First-principles data

## titanium chromium arsenide (TiCrAs2) (P-3m1), (10-10) slab
the study of adsorption in BEEF-vdW (on RPBE's structures) results
BEEF-vdW ensemble uncertainty in the H adsorption energy: 0.16 eV
BEEF-vdW ensemble uncertainty in the O adsorption energy: 0.32 eV
σ_BEEF-vdW(ΔE_ads(H) − ΔE_ads(O)): 0.21 eV

## Ag5Au4 (I4/mmm), (301) surface
the study of adsorption in BEEF-vdW (on RPBE's structures) results
BEEF-vdW ensemble uncertainty in the H adsorption energy: 0.15 eV
standard deviation σ_BEEF of the binding energy of adsorbed OOH: 0.27 eV
σ_BEEF-vdW(ΔE_ads(H) − ΔE_ads(OOH)): 0.29 eV